Calculated properties

We ran r2SCAN on a neutral Hf vacancy in HfZr4Ag (space group P4/mmm) (24-atom cell) and found that its DOS within ~0.4 eV of E_F is 1.064 states/eV per atom.